Simulation summary

(101)-oriented alpha-cristobalite SiO2 with a silanol number of 4.9 OH/nm2 (all single silanols), reaction In-O-H* + GaMe3 → In-O-GaMe2* + CH4 (next cycle's ligand exchange; following O-H* + InMe3 → O-InMe2* + CH4 and then O-InMe2* + H2O → O-InMe(OH)* + CH4 and then O-InMe(OH)* + H2O → O-In(OH)2* + CH4; the grafted In is bonded to one O and one OH of the surface), lateral cell size 1.63 nm² by HSE06-D3(BJ)//r2SCAN+rVV10 (remark: r2SCAN+rVV10 missed its lab check on barriers; a barrierless path may exist; a higher saddle may lie on the way; the saddle covers only a later part of the step; the starting surface has a lower form) → forward activation energy Ea (from the initial state) 1.75 eV, TS energy relative to isolated reactants -0.28 eV
gaseous GeF4(SMe2), name: (dimethyl sulfide)tetrafluorogermanium by G0W0@ωB97X-D3(BJ)//ωB97X-D3(BJ) (remark: not checked against measurements) → IE of occupied level 16, numbered from the top with degenerate levels merged 21.2 eV, IE of occupied level 17, numbered from the top with degenerate levels merged 24.1 eV, IE of occupied level 18, numbered from the top with degenerate levels merged 26.5 eV, IE of occupied level 19, numbered from the top with degenerate levels merged 36.1 eV, IE of occupied level 20, numbered from the top with degenerate levels merged 37.0 eV
reaction RhF5* → RhF4* + F* on Si-terminated MnP-type RhSi(011) (axes b < a < c) precovered with 7.6 F per nm², lateral cell area: 1.58 nm² by r2SCAN+rVV10//rev-vdW-DF2 (remark: the same calculation in rev-vdW-DF2 missed its lab check on clean surfaces' barriers; the surface itself rearranges; the layer rearranges into a higher form than its reference, and a lower one may exist; the search may have missed a lower arrangement of the layer; the clean surface's value is doubtful) → difference in gas-referenced transition-state energy between the covered and clean surfaces (covered − clean) 2.84 eV
cuprite (cuprous oxide), N_O, μ_tot(q = +1) = 2 μB, μ_tot(q = 0) = 1 μB by DFT-HSE06 (remark: such values missed their lab check) → relaxation energy in charge state +1, from the equilibrium geometry of charge state 0 0.07 eV, Huang–Rhys factor in charge state +1, starting from the geometry of charge state 0 5.6, effective vibrational energy ħΩ of the charge +1 state along the +1/0 configuration coordinate 8 meV, relaxation energy in charge state 0, from the equilibrium geometry of charge state +1 0.07 eV, Huang–Rhys factor in charge state 0, starting from the geometry of charge state +1 5.3, effective vibrational energy ħΩ of the charge 0 state along the +1/0 configuration coordinate 8 meV
periclase (magnesium oxide), Sc_Mg–Al_Mg, charge +1, spin 1/2, about C2v symmetry, nucleus: O with 5 Mg at 2.03 to 2.12 Å and 1 Sc at 2.20 Å, 2.2 Å from the atom with the most spin, mean of 2 alike by r2SCAN on HSE06 geometries → ¹⁷O quadrupolar coupling constant CQ -0.52 MHz, site spin magnetisation (Voronoi-cell integration) 0.039 electrons
bare Al(111), Si atom (bonded to H and 3 Cl, and to Al of the surface) of intact adsorbed SiHCl3, coverage 0.91 per nm² by PBEsol ΔSCF on r2SCAN+rVV10 geometries (remark: its lab check passed, but had no case like this; partly dissociated, with a bond stretched by over 18%; at best metastable, as a reacted form is lower) → Si 2p3/2 core-level binding energy relative to EF (calibrated against one experimental peak) 100.93 eV
gas-phase insertion reaction of SiF2 with SiCl(CH3)3 giving CH3SiCl(CH3)SiF2CH3 by r2SCAN-D4//ωB97X-D3(BJ) → H(products) − H(reactants) at 298 K -146.0 kJ/mol
hydrogen-terminated Si(001)-2×1 surface, reaction CH3(g) + H* → CH4(g) (abstraction by a radical) at a surface Ge atom next to Ge, lateral cell size 2.36 nm² by HSE06-D3(BJ)//r2SCAN+rVV10 (remark: r2SCAN+rVV10 missed its lab check on barriers) → activation energy Ea measured from the adsorbed state 0.05 eV, TS energy relative to isolated reactants -0.12 eV, reverse barrier height measured from the adsorbed product state 1.60 eV, overall activation energy (maximum energy increase from any state to any later state, including desorption) 0.16 eV
wurtzite BeO in P63mc, interstitial Pt, in the lowest form on its migration path by DFT-PBEsol (remark: a rival form or path lies close; not checked against measurements) → P_min (q = 0), lowest principal value of the elastic dipole tensor Pij (P > 0 for expansion) 28.5 eV, intermediate principal elastic dipole component, charge 0 (sign convention: positive = expansive) 29.7 eV, P1 in the 0 charge state (elastic dipole principal values ordered P1 ≥ P2 ≥ P3, positive for dilatation of the crystal) 44.1 eV
S substituting for O near the interface of amorphous Al2O3 on single-layer MoS2, 3.6 Å into the amorphous Al2O3 from interface 1, at a site bonded to 3 Al, Fermi level at the VBM of monolayer MoS2, against orthorhombic S8 and O2 molecules by HISS (remark: one site in one model; includes a wider rearrangement of the stack; not converged with the cell's size; not checked against measurements) → defect formation energy E_f for q = +2 2.43 eV
iridium oxide in P42/mnm, tetragonal, one B atom captured by the Ir monovacancy, boron with 3 O in its first coordination shell by DFT-r2SCAN → minimum B-O distance 1.39 angstrom, d(B–V_Ir) with the vacancy at the nearest ideal Ir site 0.99 angstrom
HfSiO4 in I41/amd, Sc on Hf's site, charge +1, spin 1, about C1 symmetry, nucleus: O with 1 Si at 1.65 Å and 2 Hf at 2.18 to 2.28 Å, 4.39 Å from the atom with the most spin by DFT-HSE06 (remark: a lower, rearranged state exists) → net p-electron spin within the atom's projector augmented-wave sphere 0.207 electrons
rhombohedral BaTiO3 in R3m, Ag on Ti's site by DFT-HSE06 → r_min(Ag–O), charge state q = -3 2.27 angstrom, magnitude of the Ag displacement from its lattice site for defect charge -3 0.08 angstrom
dissociation of adsorbed MoO2Br2 into adsorbed MoOBr2 and O on CO-precovered Mo(110) (10.7 CO per nm²), lateral cell area: 1.12 nm² by RPBE//rev-vdW-DF2 (remark: the saddle has no imaginary mode on a rigid slab; further bonds break past the saddle) → difference in gas-referenced transition-state energy between the covered and clean surfaces (covered − clean) 5.65 eV
Ga-doped polar orthorhombic Hf0.25Zr0.75O2 (Pca2₁) with Ga on 6.25% of cation sites and charge-compensating vacancies on 1.56% of O sites, relaxed lattice parameters and positions (zero stress), one Zr23Hf7Ga2O63 SQS, no configurational averaging by DFT-HSE06 (remark: not checked against measurements) → theoretical bandgap energy (counting any defect levels) 5.19 eV
wurtzite aluminum nitride, Hf_Al–Hf_Al, charge 0, spin 1, about Cs symmetry, nucleus: Al with 4 N at 1.84 to 1.90 Å, 3.19 Å from the atom with the most spin, mean of 2 alike by r2SCAN on HSE06 geometries (remark: the ground state is unsure; the isotropic part lacks core polarization) → isotropic component of the aluminum-27 hyperfine interaction 23.2 MHz, axial part b of the aluminum-27 hyperfine interaction (A∥ = A_iso + 2b) 1.34 MHz
the aqueous cleavage of the Si-N bond of Si(OSiH3)3-NHSiH3 (a cluster model of silicon oxynitride) by HF2⁻ with NH4⁺, 3 further explicit waters, etchant at 1 mol/L, its parts already together, associative path by r2SCAN-D4/SMD//B3LYP-D4 (remark: this method missed its lab check; the change with temperature is unreliable; ωB97M-V's Si-N barriers are far below those from measured etch rates) → log10 of the Eyring rate constant per bond (s⁻¹) at 80 °C and 1 M preassociated etchant 4.3
In on Si's site near the interface of amorphous SiO2 on amorphous InGaZnO4, 5.8 Å into the amorphous SiO2 from interface 2, at a site bonded to 4 O by DFT-HSE06 (remark: one site in one model; involves a charge at which the stack's own anions bond to each other; not converged with the cell's size; this method missed its lab check) → E(+1/-1) − EV, with EV of amorphous SiO2 2.30 eV, thermodynamic transition level (+1/-1), energy below the conduction band minimum of amorphous SiO2 5.17 eV
TS geometry for migration of atomic nitrogen into W(110), N coverage 10.5 nm⁻² (6 per cell), least strongly bound atom between its lowest-energy surface and subsurface (depth ≤ 2.15 Å) sites, others stay on the surface by rev-vdW-DF2 (remark: the saddle leads to a state with another adatom moved) → wavenumber ν̃ of the lower of two localised N modes across the path in a static lattice 559 cm⁻¹, upper transverse-mode frequency of nitrogen in the rigid-lattice approximation 839 cm⁻¹
amorphous mixed oxide of indium, gallium and zinc in the atomic proportions 1:4:1, O atom (bonded to 1 In, 2 Ga and 1 Zn; to 1 In and 2 Ga without the defect; 3.41 Å from the defect) at an O vacancy (charge 0; the missing O was bonded to 1 Ga and 2 Zn; nearest metals Zn at 1.5 Å, Ga at 1.7 Å, Zn at 1.9 Å, Ga at 3.2 Å and In at 3.6 Å) by DFT-r2SCAN (remark: such values missed their lab check; a learned potential made the glass; includes a lasting rearrangement of the glass) → ¹⁷O quadrupole coupling constant (C_Q) 4.00 MHz, asymmetry parameter η of the electric field gradient tensor 0.23
gas-phase product complex Sn(N(CH3)2)3I·HN(CH3)2 from the protonolysis Sn(N(CH3)2)4 + HI, S = 0 by ωB97X-D3(BJ) → entropy change from the isolated reactants at 298 K and 1 bar -148.1 J/(mol K), Hirshfeld group charge Q of the atoms originating from the first reactant 0.05 e
vacuum-separated Hf0.5Zr0.5O2 (101) slab containing 8 cation planes and constructed from the nonpolar orthorhombic structure (space group Pbcn), Miller indices referred to a 4.9 × 5.7 × 5.2 Å cell, alternating Hf and Zr planes, 3 H2O adsorbed per 41 Å² cell on each surface by r2SCAN+rVV10 (remark: not checked against measurements) → mean nearest-neighbor cation–anion distance in cation layer 1 from the surface (two-face average) 2.082 angstrom, mean nearest-neighbor cation–anion distance in cation layer 2 from the surface (two-face average) 2.088 angstrom, mean nearest-neighbor cation–anion distance in cation layer 3 from the surface (two-face average) 2.090 angstrom, mean nearest-neighbor cation–anion distance in cation layer 4 from the surface (two-face average) 2.091 angstrom
sapphire (alumina), In_Al, μ_tot(q = +1) = 1 μB, μ_tot(q = 0) = 0 μB by DFT-r2SCAN (remark: one charge would lose its carrier to a band; depends on the cell's size; such energies were too low in their lab check) → vertical luminescence energy for conduction-band electron capture, initial defect charge +1 6.78 eV, optical ionization energy (vertical) for hole detrapping from charge +1 0.37 eV
monoclinic zirconia, W_Zr, charge -1, spin 3/2, about C1 symmetry, nucleus: O with 3 Zr at 2.13 to 2.28 Å and 1 W at 2.20 Å, 2.2 Å from the atom with the most spin by r2SCAN on HSE06 geometries → ¹⁷O quadrupolar coupling constant CQ -1.17 MHz, site spin magnetisation (Voronoi-cell integration) 0.078 electrons
amorphous In-Ga-Zn oxide (In:Ga:Zn = 3:1:1), O atom (neighbours Zn at 1.90 Å (which has 4 O), Zn at 1.91 Å (5 O), In at 2.01 Å (4 O); 1.8 Å from the defect) at an O vacancy with one H 4.0 Å away (charge -1; as H on metal; the missing O was bonded to 2 In and 2 Zn; the metals nearest to the vacant site are Ga at 1.6 Å, In at 1.6 Å, Zn at 2.1 Å, Ga at 3.2 Å and Zn at 3.4 Å) by LAK on r2SCAN geometries (remark: such values missed their lab check; a learned potential made the glass; it may ionize in a larger cell; metals trap two of the electrons, and in HSE06 such forms are almost never as stable as charge +1) → ¹⁷O quadrupole coupling constant (C_Q) 5.04 MHz, asymmetry parameter η of the electric field gradient tensor 0.17
the reaction Ni(CH2CHCH2)(Cp)* → Ni(Cp)* + CH2CHCH2* on Ni-terminated δ-Ni2Si(100) (axes b < a < c) precovered with 5.7 CH3 per nm², 1.05 nm² cell by RPBE//rev-vdW-DF2 (remark: the layer rearranges into a higher form than its reference, and a lower one may exist; it binds differently on the clean surface; the clean surface's value is doubtful) → difference in gas-referenced transition-state energy between the covered and clean surfaces (covered − clean) 3.89 eV
TaSi2 in P6222, B migration by the interstitial mechanism, at the highest saddle for diffusion in three dimensions, B next to 1 Si and 1 Ta by DFT-r2SCAN (remark: rough, from a coarse k-mesh) → Ω_rel 10.5 Å3
*CH3CNCH → *CH2CNCH + *H on the Co/Si-terminated CoSi2(110) facet by harmonic transition-state theory on rev-vdW-DF2 (remark: this method missed its lab check on barriers) → log10(kf/s⁻¹) at 200 °C 7.3, log10(kf/s⁻¹) at 300 °C 8.2, log10(kf/s⁻¹) at 400 °C 8.9, log10 of the reverse rate constant in s⁻¹ at 300 °C, per site at unit coverages 9.9
c-BN, Zn on B's site, charge +1, spin 1, about C3v symmetry, nucleus: B with 4 N at 1.52 to 1.57 Å, 1.52 Å from the atom with the most spin, mean of 3 alike by DFT-HSE06 (remark: in a test radical the isotropic part was over 25% off the all-electron value) → isotropic ¹¹B hyperfine coupling constant -6.75 MHz, ¹¹B anisotropic hyperfine constant b (A∥ = a + 2b) 0.53 MHz
1L-GeS in the SnS-type phase, at +4% biaxial strain, in a form that is relaxed from a start with the two planes slid opposite ways, and the metals close together between the chalcogens, on the polar form's lattice by DFT-PBEsol (remark: not checked against measurements) → energy relative to the polar phase 39.63 meV per 4-atom cell
lone Fe ad-atom on Ti(0001) by r2SCAN+rVV10 (remark: this method missed its lab check on metal adatoms; functionals disagree on its spin) → adatom adsorption energy E_ads (gas-phase atom as zero, negative if bound) -3.900 eV
rock salt AlN with Y on 8.33% of the cation sites, stress-free, one quasi-random Al44Y4N48 cell by HSE06 on r2SCAN+rVV10 geometries (remark: not checked against measurements) → valence-band maximum relative to that of the wurtzite phase, aligned at the anions 0.53 eV, conduction band edge position relative to the wurtzite conduction band edge, aligned at the anions 0.10 eV